Computed values

## Si substituting for Co at the B20 CoSi(001)/O-terminated α-quartz SiO2(0001) coincidence interface, one antisite atom per 1.54 nm², matched at 8:7 surface cells, rotated by 0°, SiO2 strained by 2.9% and 1.8%
DFT (r2SCAN) results
remark: not checked against measurements; an idealized interface, with no sites tried inside the SiO2; the partner has distorted; the host has moments that may be an artifact; the interface was relaxed in a higher electronic state
segregation energy from a substitutional site in bulk CoSi (negative if bound) (most stable site): -3.49 eV